Simulation summary

crystal; space group; theory; result
L13 Pt3Cu; -; DFT (r2SCAN); "minimum platinum–copper bond distance d_min 2.72 Å; nearest-neighbour Pt–Pt distance 2.72 Å"
ZrAu2Zn; Fm-3m, cubic; DFT (r2SCAN); "minimum gold–zinc bond distance d_min 2.85 Å; minimum zirconium–gold bond distance d_min 2.85 Å"
Cs3Mn2SnBr9; P-3m1, trigonal; r²SCAN+U+rVV10; "minimum manganese–bromine bond distance d_min 2.67 Å; minimum tin–bromine bond distance d_min 2.90 Å; minimum cesium–bromine bond distance d_min 3.86 Å"
arsenic dioxide; Pc, monoclinic; r²SCAN+rVV10; minimum arsenic–oxygen bond distance d_min 1.64 Å
SrMgB12; P4/mmm, tetragonal; DFT (r2SCAN); "nearest-neighbour B–B distance 1.64 Å; minimum magnesium–boron bond distance d_min 3.03 Å; minimum strontium–boron bond distance d_min 3.05 Å"
Re2O3Cl7; P21/c; r²SCAN+rVV10; "minimum rhenium–oxygen bond distance d_min 1.66 Å; minimum rhenium–chlorine bond distance d_min 2.25 Å"
NaAu(NO3)4; P21/c, monoclinic; DFT (r2SCAN); "minimum nitrogen–oxygen bond distance d_min 1.21 Å; minimum gold–oxygen bond distance d_min 2.00 Å; minimum sodium–oxygen bond distance d_min 2.42 Å"
In4SnSe7; Pmn21, orthorhombic; r²SCAN+rVV10; "minimum indium–selenium bond distance d_min 2.52 Å; minimum tin–selenium bond distance d_min 2.76 Å"
HfFeCoSn; F-43m; DFT (r2SCAN); "minimum iron–tin bond distance d_min 2.70 Å; minimum hafnium–cobalt bond distance d_min 2.70 Å; minimum hafnium–iron bond distance d_min 2.70 Å"
LiPbCrCl6; P-31c, trigonal; r²SCAN+U; "minimum chromium–chlorine bond distance d_min 2.37 Å; minimum lithium–chlorine bond distance d_min 2.53 Å; minimum lead–chlorine bond distance d_min 2.90 Å"
K2LiBP2O8; P21/c, monoclinic; DFT (r2SCAN); "minimum boron–oxygen bond distance d_min 1.46 Å; minimum phosphorus–oxygen bond distance d_min 1.50 Å; minimum lithium–oxygen bond distance d_min 1.91 Å; minimum potassium–oxygen bond distance d_min 2.57 Å"
ZrNbPd14; P4/mmm; DFT (r2SCAN); "minimum niobium–palladium bond distance d_min 2.75 Å; nearest-neighbour Pd–Pd distance 2.76 Å; minimum zirconium–palladium bond distance d_min 2.77 Å"
Y2CrPt3Ge4; P-4m2, tetragonal; DFT (r2SCAN); "minimum platinum–germanium bond distance d_min 2.45 Å; minimum chromium–germanium bond distance d_min 2.55 Å; minimum yttrium–germanium bond distance d_min 3.12 Å"
Ti2CoCu; P4/mmm, tetragonal; DFT (r2SCAN); "minimum titanium–cobalt bond distance d_min 2.62 Å; minimum titanium–copper bond distance d_min 2.62 Å"
Mn8O13F3; P1, triclinic; r²SCAN+U; "minimum manganese–oxygen bond distance d_min 1.82 Å; minimum manganese–fluorine bond distance d_min 1.94 Å"
K2Au2PuTe4; C2/m, monoclinic; r²SCAN+rVV10; "minimum gold–tellurium bond distance d_min 2.75 Å; minimum plutonium–tellurium bond distance d_min 3.09 Å; minimum potassium–tellurium bond distance d_min 3.46 Å"
Y3Pt3InSn2; Amm2, orthorhombic; DFT (r2SCAN); "minimum platinum–tin bond distance d_min 2.76 Å; minimum platinum–indium bond distance d_min 2.81 Å; minimum yttrium–platinum bond distance d_min 3.01 Å"
Zr2CoCu; P4/mmm; DFT (r2SCAN); "minimum zirconium–cobalt bond distance d_min 2.79 Å; minimum zirconium–copper bond distance d_min 2.82 Å"
YAgIn; P63/mmc, hexagonal; DFT (r2SCAN); "minimum silver–indium bond distance d_min 2.77 Å; minimum yttrium–silver bond distance d_min 3.29 Å"
Rb2PaSb2S6; C2/m, monoclinic; r²SCAN+rVV10; "minimum protactinium–sulfur bond distance d_min 2.73 Å; minimum antimony–sulfur bond distance d_min 2.74 Å; minimum rubidium–sulfur bond distance d_min 3.32 Å"
Cs2HfBi2; Ibam; r²SCAN+rVV10; "minimum hafnium–bismuth bond distance d_min 2.87 Å; minimum cesium–bismuth bond distance d_min 3.90 Å"
Sc3GaC; Pm-3m; DFT (r2SCAN); "minimum scandium–carbon bond distance d_min 2.23 Å; minimum scandium–gallium bond distance d_min 3.16 Å"
MgTiO(BO3); P21/c, monoclinic; r²SCAN+U; "minimum boron–oxygen bond distance d_min 1.34 Å; minimum titanium–oxygen bond distance d_min 1.96 Å; minimum magnesium–oxygen bond distance d_min 2.01 Å"
Mg2Ir3Sn2; R-3m, rhombohedral; DFT (r2SCAN); "minimum iridium–tin bond distance d_min 2.62 Å; minimum magnesium–iridium bond distance d_min 2.72 Å"